Calculated properties

crystal	system	method	remark	result
amorphous In-Ga oxide (In:Ga = 1:2)	O atom (bonded to 1 In and 2 Ga at 1.82 to 2.14 Å), defect-free, quenched sample 4	r²SCAN with semicore states	such values missed their lab check; a learned potential made the glass	C_Q (e²qQ/h) of ¹⁷O 5.80 MHz
InGaZnO4 in the amorphous state	O atom (bonded to 2 In, 1 Ga and 1 Zn; 3.32 Å from the defect) at an O vacancy with one H 2.6 Å away (charge -1; as H on metal; the missing O was bonded to 1 In, 1 Ga and 1 Zn; the metals nearest to the vacant site are In at 1.5 Å, Ga at 1.6 Å, Ga at 2.6 Å, Ga at 3.5 Å and Ga at 3.6 Å)	LAK on r²SCAN geometries	such values missed their lab check; a learned potential made the glass; the structure isn't a minimum in HSE06; metals trap two of the electrons, and in HSE06 such forms are almost never as stable as charge +1	C_Q (e²qQ/h) of ¹⁷O 1.10 MHz
amorphous mixed oxide of indium, gallium and zinc in the atomic proportions 2:3:1	O atom (bonded to 2 Ga and 1 Zn; 3.76 Å from the defect) at an O vacancy holding one H (charge +1; as H on metal; the missing O was bonded to 2 Ga and 1 Zn; nearest metals Ga at 1.7 Å, Zn at 2.2 Å, Ga at 2.2 Å, Zn at 2.8 Å and Ga at 3.2 Å)	LAK on r²SCAN geometries	such values missed their lab check; a learned potential made the glass; includes a lasting rearrangement of the glass	C_Q (e²qQ/h) of ¹⁷O 3.78 MHz
a-InGaO (In:Ga = 1:5)	O atom (bonded to 1 In and 2 Ga; 2.58 Å from the defect) at an O vacancy (charge 0; the missing O was bonded to 2 In and 2 Ga; nearest metals Ga at 1.0 Å, Ga at 2.2 Å, In at 2.2 Å, In at 2.8 Å and Ga at 3.2 Å)	HSE06 on r²SCAN geometries	such values missed their lab check; a learned potential made the glass	C_Q (e²qQ/h) of ¹⁷O 6.19 MHz
a-GaZnO (Ga:Zn = 2:1)	O atom (bonded to 3 Ga and 1 Zn; 2.69 Å from the defect) at an O vacancy (charge 0; the missing O was bonded to 2 Ga and 1 Zn; nearest metals Ga at 1.4 Å, Ga at 1.5 Å, Zn at 2.1 Å, Zn at 3.1 Å and Ga at 3.1 Å)	DFT-r2SCAN	such values missed their lab check; a learned potential made the glass	C_Q (e²qQ/h) of ¹⁷O 3.18 MHz; EFG tensor asymmetry 0.69
amorphous In-Ga-Zn oxide (In:Ga:Zn = 3:2:1)	O atom (bonded to 2 In and 1 Ga; to 2 In, 1 Ga and 1 Zn without the defect; 2.65 Å from the defect) at an O vacancy holding one H (charge -1; as H on metal; the missing O was bonded to 1 In, 1 Ga and 1 Zn; nearest metals In at 1.7 Å, Ga at 1.8 Å, Ga at 2.7 Å, Ga at 3.1 Å and In at 3.7 Å)	LAK on r²SCAN geometries	such values missed their lab check; a learned potential made the glass; metals trap two of the electrons, and in HSE06 such forms are almost never as stable as charge +1; includes a lasting rearrangement of the glass	C_Q (e²qQ/h) of ¹⁷O 5.25 MHz
amorphous Ga-Zn oxide (Ga:Zn = 5:1)	O atom (bonded to 2 Ga and 1 Zn; 2.72 Å from the defect) at two interstitial H from a split H2 (charge 0; as one H on metal and a hydroxyl; the metals nearest to either H are Ga at 1.6 Å, Ga at 2.4 Å, Ga at 2.5 Å, Zn at 2.8 Å and Ga at 3.0 Å)	LAK on r²SCAN geometries	such values missed their lab check; a learned potential made the glass	C_Q (e²qQ/h) of ¹⁷O 5.21 MHz
amorphous mixed oxide of indium, gallium and zinc in the atomic proportions 3:1:2	O atom (bonded to 1 In and 2 Ga; to 2 In and 2 Ga without the defect; 3.16 Å from the defect) at an O vacancy with one H 2.3 Å away (charge -1; as H on metal; the missing O was bonded to 3 In and 1 Ga; the metals nearest to the vacant site are Ga at 1.8 Å, In at 2.1 Å, In at 2.3 Å, In at 2.7 Å and Zn at 3.0 Å)	HSE06 on r²SCAN geometries	such values missed their lab check; a learned potential made the glass; the structure isn't a minimum in HSE06; it may ionize in a larger cell; metals trap two of the electrons, and in HSE06 such forms are almost never as stable as charge +1	C_Q (e²qQ/h) of ¹⁷O 3.78 MHz
amorphous mixed oxide of indium, gallium and zinc in the atomic proportions 4:1:1	O atom (neighbours In at 2.13 Å (which has 5 O), In at 2.16 Å (5 O), In at 2.29 Å (6 O), In at 2.49 Å (6 O); 3.67 Å from the defect) at an O vacancy holding one H (charge +1; as H on metal; the missing O was bonded to 3 In; nearest metals In at 2.1 Å, In at 2.2 Å, In at 2.9 Å, In at 3.7 Å and In at 3.7 Å)	LAK on r²SCAN geometries	such values missed their lab check; a learned potential made the glass	C_Q (e²qQ/h) of ¹⁷O -1.86 MHz; EFG tensor asymmetry 0.19
amorphous mixed oxide of indium, gallium and zinc in the atomic proportions 10:1:1	O atom (bonded to 3 In at 2.09 to 2.21 Å), defect-free, quenched sample 7	r²SCAN with semicore states	such values missed their lab check; a learned potential made the glass	C_Q (e²qQ/h) of ¹⁷O -2.86 MHz
amorphous mixed oxide of indium, gallium and zinc in the atomic proportions 3:1:1	O atom (bonded to 3 In; 3.65 Å from the defect) at an O vacancy (charge +2; the missing O was bonded to 2 In, 1 Ga and 1 Zn; nearest metals Zn at 2.3 Å, In at 2.5 Å, In at 2.7 Å, Ga at 2.9 Å and In at 3.1 Å)	LAK on r²SCAN geometries	such values missed their lab check; a learned potential made the glass	C_Q (e²qQ/h) of ¹⁷O 4.25 MHz
a-GaZnO (Ga:Zn = 1:2)	O atom (bonded to 2 Ga and 1 Zn; 2.76 Å from the defect) at an O vacancy (charge +2; the missing O was bonded to 1 Ga and 3 Zn; nearest metals Ga at 1.8 Å, Zn at 2.2 Å, Zn at 2.3 Å, Zn at 2.3 Å and Zn at 3.1 Å)	DFT-r2SCAN	such values missed their lab check; a learned potential made the glass	C_Q (e²qQ/h) of ¹⁷O 4.92 MHz; EFG tensor asymmetry 0.71